* diamond cubic silicon, (Ga_Si–Ga_Si) defect complex, charge 0: DFT (r2SCAN) (remark: such values missed their lab check; one k-point can split like atoms by about 0.3 eV; the frozen core may make Si's shifts 10 to 20% too large) initial-state Si 2p binding-energy shift from the perfect crystal (mean over 6 atoms 3.0 Å from the defect's centre) -0.21 eV, initial-state Si 2p binding-energy shift from the perfect crystal (mean over 2 atoms 4.1 Å from the defect's centre) -0.07 eV, initial-state Si 2p binding-energy shift from the perfect crystal (mean over 4 atoms 4.8 Å from the defect's centre) 0.10 eV, initial-state Si 2p binding-energy shift from the perfect crystal (mean over 2 atoms 4.9 Å from the defect's centre) 0.05 eV
* 4H-silicon carbide, S_Si center, 4H polytype, charge -2, on the Si site with 4 C at 1.88 to 1.89 Å: DFT (r2SCAN) (remark: such values missed their lab check) initial-state Si 2p binding-energy shift from the perfect crystal (one atom 3.2 Å from the defect's centre) -1.08 eV, initial-state Si 2p binding-energy shift from the perfect crystal (one atom 3.3 Å from the defect's centre) -1.25 eV, initial-state Si 2p binding-energy shift from the perfect crystal (mean over 2 atoms 3.5 Å from the defect's centre) -1.12 eV, initial-state Si 2p binding-energy shift from the perfect crystal (one atom 3.6 Å from the defect's centre) -1.24 eV
* β-Si3N4 (space group P63/m), Sb on Si's site, charge -1: DFT (r2SCAN) (remark: such values missed their lab check) initial-state Si 2p binding-energy shift from the perfect crystal (mean over 2 atoms 3.0 Å from the defect's centre) -0.49 eV, initial-state N 1s binding-energy shift from the perfect crystal (one atom 3.6 Å from the defect's centre) -0.23 eV, initial-state Si 2p binding-energy shift from the perfect crystal (one atom 3.6 Å from the defect's centre) -1.47 eV, initial-state N 1s binding-energy shift from the perfect crystal (one atom 3.7 Å from the defect's centre) -0.76 eV, initial-state Si 2p binding-energy shift from the perfect crystal (one atom 3.7 Å from the defect's centre) -1.49 eV, initial-state N 1s binding-energy shift from the perfect crystal (one atom 4.1 Å from the defect's centre) -0.71 eV
* alpha-quartz silica, (Ge_Si–N_O) defect complex, charge -1: DFT (r2SCAN) (remark: such values missed their lab check) initial-state Si 2p binding-energy shift from the perfect crystal (one atom 3.7 Å from the defect's centre) -0.74 eV, initial-state O 1s binding-energy shift from the perfect crystal (one atom 3.8 Å from the defect's centre) -0.75 eV
* orthorhombic Si2N2O (disilicon dinitride oxide) (space group Cmc21, No. 36), H_i center, charge +1: DFT (r2SCAN) (remark: such values missed their lab check; the frozen core may make Si's shifts 10 to 20% too large) initial-state Si 2p binding-energy shift from the perfect crystal (mean over 2 atoms 2.2 Å from the defect's centre) 1.21 eV, initial-state Si 2p binding-energy shift from the perfect crystal (one atom 2.3 Å from the defect's centre) 1.23 eV, initial-state Si 2p binding-energy shift from the perfect crystal (one atom 3.0 Å from the defect's centre) 0.72 eV, initial-state Si 2p binding-energy shift from the perfect crystal (mean over 2 atoms 3.2 Å from the defect's centre) 0.62 eV